We ran r2SCAN meta-GGA on O_i near Al<sub>2</sub>O<sub>3</sub>/As-terminated In<sub>0.5</sub>Ga<sub>0.5</sub>As(001) (5.2 Å into the amorphous Al2O3 from interface 2, the lower As-terminated (001) face of In0.5Ga0.5As against Al2O3, bonded to 3 Al at charge -2, Fermi level at the VBM of In0.5Ga0.5As, against O2 molecules) (remark: one site in one model; not checked against measurements) and found that its formation energy of the -2 charge state is -3.25 eV.

When Ru(CH3C(O)CHC(CH2)O)(acac)(CO)2 adsorbed on Al/Ru-terminated RuAl(110) (acac: acetylacetonate) is calculated with RPBE//rev-vdW-DF2 (remark: the same calculation in rev-vdW-DF2 missed its lab check), the E<sub>f</sub> (vs. Ru(s), CH<sub>4</sub>(g), H<sub>2</sub>O(g), H<sub>2</sub>(g)) is 16.86 eV.

When interstitial O near the interface of amorphous Al2O3 on amorphous InGaZnO4 (0.9 Å into the amorphous Al2O3 from interface 2, bonded to 2 O at charge +2, bonded to 3 Al at charge -2, Fermi level at the VBM of amorphous InGaZnO4, against O2 molecules) is calculated with r2SCAN meta-GGA (remark: one site in one model; not checked against measurements), the formation energy of the -1 charge state is 2.38 eV and the formation energy of the -2 charge state is 3.45 eV.

We ran rev-vdW-DF2 on Cl-precovered Mo(110) (8.9 Cl per nm²) with adsorbed CH<sub>3</sub>CHI (1.12 nm² cell) (remark: this method missed its lab check on clean surfaces; the layer rearranges into a higher form than its reference, and a lower one may exist) and found that its formation energy E<sub>f</sub> with respect to gaseous CH<sub>4</sub>, HI and H<sub>2</sub> is 2.54 eV.

When an In-site vacancy near the interface of Al<sub>2</sub>O<sub>3</sub> atop In-terminated InP(001) (0.2 Å into the InP from interface 1, the upper cation-terminated (001) face of InP against Al2O3, at a site bonded to 3 O + 2 P, Fermi level at the VBM of InP, against tetragonal In) is calculated with HSE06 hybrid DFT (remark: one site in one model; not converged with the cell's size; a hybrid's energy for a metal is a doubtful reference; not checked against measurements), the formation energy of the -3 charge state is 6.56 eV.

We ran r2SCAN+rVV10//rev-vdW-DF2 on CH<sub>3</sub>CHOH on iridium(111) with a Me-amd precoverage of 2.5 per nm² (1.61 nm² cell, Me-amd: N,N'-dimethylacetamidinate) (remark: the same calculation in rev-vdW-DF2 missed its lab check on clean surfaces) and found that its formation energy E<sub>f</sub> with respect to gaseous CH<sub>4</sub>, H<sub>2</sub>O and H<sub>2</sub> is 1.41 eV.

We ran HISS on interstitial In near the interface of amorphous Al2O3 on amorphous InGaZn4O7 (4.6 Å into the amorphous Al2O3 from interface 1, bonded to 5 O at charge +3, bonded to 1 Al + 3 O at charge +1, Fermi level at the VBM of amorphous InGaZn4O7, against tetragonal In) (remark: one site in one model; a hybrid's energy for a metal is a doubtful reference; not checked against measurements) and found that its formation energy of the +1 charge state is -1.23 eV.

When SiH<sub>2</sub>Cl* on CsCl-structured RuSi(110), Ru/Si-terminated, precovered with 7.2 Cl nm⁻² (0.97 nm² cell) is calculated with RPBE//rev-vdW-DF2 (remark: the same calculation in rev-vdW-DF2 missed its lab check on clean surfaces), the formation energy E<sub>f</sub> with respect to gaseous SiH<sub>4</sub>, HCl and H<sub>2</sub> is -0.59 eV and the coverage-induced change in adsorption energy from the clean surface (positive if weaker) is 0.92 eV.